{"compound": "wurtzite gallium mononitride", "system": "N–P complex (N_i–P_N), charge 0, spin 1/2, about Cs symmetry, nucleus: P with 1 N at 1.61 Å and 4 Ga at 2.17 to 2.67 Å, part of the defect and with the most spin", "method": "HSE", "remark": "the isotropic part lacks core polarization", "³¹P HFC Axx (principal value of smallest magnitude) [MHz]": -71.1, "³¹P hyperfine parameter Ayy (principal value of intermediate magnitude) [MHz]": -77.7, "³¹P HFC Azz (principal value of largest magnitude) [MHz]": 588}
{"compound": "cubic gallium monophosphide", "system": "H–Si complex (H_i–Si_Ga), charge +1, spin 1/2, about C3v symmetry, nucleus: P with 1 Si at 2.24 Å and 3 Ga at 2.38 to 2.41 Å, 4.31 Å from the atom with the most spin, mean of 3 alike", "method": "HSE", "remark": "this charge is never the stable one; the isotropic part lacks core polarization", "³¹P HFC Axx (principal value of smallest magnitude) [MHz]": -1.34, "³¹P hyperfine parameter Ayy (principal value of intermediate magnitude) [MHz]": 2.60, "³¹P HFC Azz (principal value of largest magnitude) [MHz]": 22.5}
{"compound": "cubic indium monophosphide", "space_group": "#216", "system": "Fe on the In site (Fe_In), charge -1, spin 2, about D2d symmetry, nucleus: P with 4 In at 2.56 to 2.57 Å, 6.42 Å from the atom with the most spin, mean of 8 alike", "method": "HSE", "remark": "the isotropic part lacks core polarization", "³¹P HFC Axx (principal value of smallest magnitude) [MHz]": 3.19, "³¹P hyperfine parameter Ayy (principal value of intermediate magnitude) [MHz]": 3.25, "³¹P HFC Azz (principal value of largest magnitude) [MHz]": 4.70}
{"compound": "zircon-type hafnium(IV) silicate", "system": "P–P complex (P_Si–P_Si), charge -1, spin 1/2, about C1 symmetry, nucleus: P with 3 O at 1.55 to 1.58 Å and 1 P at 2.23 Å, part of the defect, 2.23 Å from the atom with the most spin", "method": "HSE", "remark": "this charge is never the stable one; the isotropic part lacks core polarization", "³¹P HFC Axx (principal value of smallest magnitude) [MHz]": 560, "³¹P hyperfine parameter Ayy (principal value of intermediate magnitude) [MHz]": 566, "³¹P HFC Azz (principal value of largest magnitude) [MHz]": 645}